Calculated properties

With Boltzmann equation in PET-MAD, on a structure that the potential relaxed and DFT didn't, we obtain for LaWN3 (R3c) (temperature: 300, grain: 50) a share of the lattice thermal conductivity that is tunnelling between modes at 300 K by the Boltzmann equation in a learned potential of 5 %, a share of the heat-carrying phonons' scattering that is by four-phonon collisions at 300 K by the Boltzmann equation in a learned potential of 5 %, a free path beyond which half of the heat is carried at 300 K by the Boltzmann equation in a learned potential of 36.2 nm and a mean lattice thermal conductivity in grains of 50 nm at 300 K by the Boltzmann equation in a learned potential of 5.39 W/(m K). With Boltzmann equation in PET-MAD, on a structure that the potential relaxed and DFT didn't, we obtain for K2NaMg3Sb3 (P-6) (temperature: 300) a share of the lattice thermal conductivity that is tunnelling between modes at 300 K by the Boltzmann equation in a learned potential of 12 %, a share of the heat-carrying phonons' scattering that is by four-phonon collisions at 300 K by the Boltzmann equation in a learned potential of 12 %, a free path beyond which half of the heat is carried at 300 K by the Boltzmann equation in a learned potential of 27.2 nm, a lattice thermal conductivity along a at 300 K by the Boltzmann equation in a learned potential of 0.96 W/(m K), a lattice thermal conductivity along b at 300 K by the Boltzmann equation in a learned potential of 0.96 W/(m K) and a lattice thermal conductivity along c at 300 K by the Boltzmann equation in a learned potential of 2.32 W/(m K). Calculations on tetragonal rutile SnO₂ (temperature: 300) with Boltzmann equation in PET-MAD, on a structure that the potential relaxed and DFT didn't yield a share of the lattice thermal conductivity that is tunnelling between modes at 300 K by the Boltzmann equation in a learned potential of 0.0 %, a share of the heat-carrying phonons' scattering that is by four-phonon collisions at 300 K by the Boltzmann equation in a learned potential of 4 % and a free path beyond which half of the heat is carried at 300 K by the Boltzmann equation in a learned potential of 67.5 nm. With Boltzmann equation in PET-MAD, on a structure that the potential relaxed and DFT didn't, we obtain for trigonal Na₂SiTeO₆ (P3̄1c) (temperature: 300) a share of the lattice thermal conductivity that is tunnelling between modes at 300 K by the Boltzmann equation in a learned potential of 4 %, a share of the heat-carrying phonons' scattering that is by four-phonon collisions at 300 K by the Boltzmann equation in a learned potential of 6 % and a free path beyond which half of the heat is carried at 300 K by the Boltzmann equation in a learned potential of 26.8 nm. With Boltzmann equation in PET-MAD, on a structure that the potential relaxed and DFT didn't, we obtain for trigonal ScCuS₂ (P3m1) (temperature: 300) a share of the lattice thermal conductivity that is tunnelling between modes at 300 K by the Boltzmann equation in a learned potential of 3 %, a share of the heat-carrying phonons' scattering that is by four-phonon collisions at 300 K by the Boltzmann equation in a learned potential of 11 % and a free path beyond which half of the heat is carried at 300 K by the Boltzmann equation in a learned potential of 46.5 nm. Calculations on tetragonal BaTe₃ (P4̄2₁m) (temperature: 300) with Boltzmann equation in PET-MAD, on a structure that the potential relaxed and DFT didn't yield a share of the lattice thermal conductivity that is tunnelling between modes at 300 K by the Boltzmann equation in a learned potential of 15 %, a share of the heat-carrying phonons' scattering that is by four-phonon collisions at 300 K by the Boltzmann equation in a learned potential of 10 % and a free path beyond which half of the heat is carried at 300 K by the Boltzmann equation in a learned potential of 6.0 nm. With Boltzmann equation in PET-OMat, on a structure that the potential relaxed and DFT didn't, we obtain for monoclinic LaAgTe₂ (P2₁/c) (temperature: 300) a share of the lattice thermal conductivity that is tunnelling between modes at 300 K by the Boltzmann equation in a learned potential of 26 %, a share of the heat-carrying phonons' scattering that is by four-phonon collisions at 300 K by the Boltzmann equation in a learned potential of 14 % and a free path beyond which half of the heat is carried at 300 K by the Boltzmann equation in a learned potential of 16.8 nm. Calculations on orthorhombic CeSrO₃ (Pnma) (temperature: 300) with Boltzmann equation in PET-OMat, on a structure that the potential relaxed and DFT didn't yield a share of the lattice thermal conductivity that is tunnelling between modes at 300 K by the Boltzmann equation in a learned potential of 23 %, a share of the heat-carrying phonons' scattering that is by four-phonon collisions at 300 K by the Boltzmann equation in a learned potential of 14 % and a free path beyond which half of the heat is carried at 300 K by the Boltzmann equation in a learned potential of 14.0 nm.